With HSE06+D3, we obtain for orthorhombic CS2 in Pbcn a volume of 30.3 Å^3/atom.
Calculations on hexagonal Zr6WSb2 in P-62m with HSE06 yield a calculated electronic band gap of 0.00 eV.
Calculations on YTiPt2 in P4/mmm with PET-OMAD-S (machine-learned potential) yield a volume of 18.0 Å^3/atom.
Calculations on tetragonal P2O2Te in I4/mmm with LDA yield a near-Fermi-level density of states (DOS, window half-width ≈ 0.2 eV) of 0.214 states/eV per atom.
Calculations on orthorhombic RbTe in Pbam (under uniaxial strain of +0.8% in the [100] direction) with LDA yield a volume of 36.1 Å^3/atom.
With HSE03, we obtain for orthorhombic Ca2LaIr in Cmcm a calculated electronic band gap of 0.00 eV.
With r2SCAN, we obtain for hexagonal In5C3N in P6_3mc ((10-10) in-plane biaxial strain of -1.5%) a volume of 16.5 Å^3/atom.
With r²SCAN+rVV10, we obtain for monoclinic SnGe2S4Te2 in Cm a formation energy of -0.23 eV per atom.